Calculated properties

cubic Tl7Se8 (Fm-3m, no. 225) | r²SCAN | average volume per atom 27.7 Å³ per atom
tetragonal Pd2AuH2 (I4/mmm, no. 139) | r²SCAN | average volume per atom 10.8 Å³ per atom
cubic perovskite CsPbBr3 | r2SCAN+rVV10 | orientation-averaged dn/dp 46.34 10⁻³ per GPa | largest stress-optical coefficient 68.2 per TPa | max. AOFM for longitudinal acoustic waves 101.43 10⁻¹⁵ s³/kg | max. Brillouin FOM (n⁷p²/ρv) 1518.4 10⁻⁹ m² s/kg
Re3B4C (P-6m2) | r²SCAN | formation energy per atom -0.25 eV atom⁻¹